{"formula": "CsTl₂F₆", "sg": "Fm3̄m, #225", "case": "spin-restricted", "xc": "r2SCAN", "volume [Å³/atom]": 20.5}
{"formula": "Ca₂Pt₄CuSn", "sg": "I4/mmm, #139", "case": "spin-restricted", "xc": "r2SCAN", "energy of formation [eV/atom]": -0.59}
{"formula": "CrBr₂", "sg": "C2/m, #12", "case": "u: 6.3, double counting: following, kelvin: 600", "xc": "PBEsol+DMFT at 600 K with U = 6.3 eV, paramagnetic", "paramagnet's gap by DMFT [eV]": 1.9, "paramagnet's largest lasting local moment along one axis by DMFT [μB]": 4.0, "largest instantaneous local moment along one axis by DMFT [μB]": 4.05}
{"formula": "Ta₃Co₈Si₃", "sg": "Fm3̄m, #225", "xc": "r2SCAN", "density [g/cm³]": 10.77, "energy above competing phases [meV/atom]": 53, "cohesive energy [eV/atom]": 5.79, "states at Fermi level [per eV per atom]": 0.23}
{"formula": "PbHfS₃", "sg": "Pnma, #62", "xc": "r²SCAN+rVV10", "computed band gap [eV]": 1.58}
{"formula": "Li₂SrAs₂", "sg": "I4/mmm, #139", "xc": "HSEsol", "volume [Å³/atom]": 19.9}
{"formula": "K₂TiBrCl₅", "sg": "I4mm, #107", "xc": "HSE06", "computed band gap [eV]": 2.99}
{"formula": "Cs₄PtAu₂", "sg": "I4̄2d, #122", "xc": "r2SCAN", "volume [Å³/atom]": 42.0}
{"formula": "Fe₃Ir₄Ga", "sg": "P3̄m1, #164", "xc": "r2SCAN", "density [g/cm³]": 15.47, "energy above competing phases [meV/atom]": 11, "cohesive energy [eV/atom]": 5.93, "states at Fermi level [per eV per atom]": 0.27}
{"formula": "RbLaFe4As4", "sg": "P4/mmm", "xc": "r2SCAN", "largest atomic moment [μB]": 2.83, "magnetisation [T]": 0.00, "size of the spin polarisation at Fermi level [%]": 0.0, "lead of parallel spins over the best other order [meV per magnetic atom]": -175}
{"formula": "Cs2PtAs2", "sg": "Cmcm", "case": "start: r²SCAN", "xc": "GW (G₀W₀@r²SCAN)", "computed band gap [eV]": 1.25}
{"formula": "Ti2CoGa8", "sg": "P4/mmm", "xc": "r2SCAN", "density [g/cm³]": 7.13, "energy above competing phases [meV/atom]": 22, "cohesive energy [eV/atom]": 3.67, "states at Fermi level [per eV per atom]": 0.36}
{"formula": "ilmenite-type TlSbO3", "sg": "R-3", "xc": "r²SCAN+rVV10", "bulk modulus [GPa]": 44}
{"formula": "NaLiTiO₃", "sg": "C2/m, #12", "xc": "HSE06", "computed least direct gap [eV]": 5.10, "density [g/cm³]": 3.47}
{"formula": "LaPt2Si2", "sg": "I4/mmm", "xc": "r2SCAN", "density [g/cm³]": 10.65, "energy above competing phases [meV/atom]": 27, "cohesive energy [eV/atom]": 6.09, "states at Fermi level [per eV per atom]": 0.39}
{"formula": "NaLi₂MoF₆", "sg": "R3, #146", "case": "gap: HSE06, wavelength: 589, thickness: 500", "xc": "r²SCAN+U with independent particles and HSE06's gap, at 589 nm", "refractive index at 589 nm, if that lies below the direct gap": 1.50, "birefringence at 589 nm, if that lies below the direct gap": 0.005}